At the r2SCAN level, MgCa26O27 in Fm-3m (temperature: 300, doping: 20) shows a transport effective mass of electrons for n = 10²⁰ cm⁻³ at room temperature of 0.59 m_0, a Nv*K* for electrons (n = 10²⁰ cm⁻³, T = 300 K) of 3.5, an n-type PF_max (300 K, τ = 10 fs) of 11.9 μW/(cm K²), a peak thermoelectric power factor (PF) for electrons along the most favorable axis at room temperature with a constant relaxation time of 10 fs of 11.9 μW/(cm K²), a best-to-worst-axis S²σ ratio at room temperature, at the electron concentration that maximises the best-axis S²σ of 1.0 and a conductivity effective mass at a hole concentration of 10²⁰ cm⁻³ and 300 K of 1.43 m_0.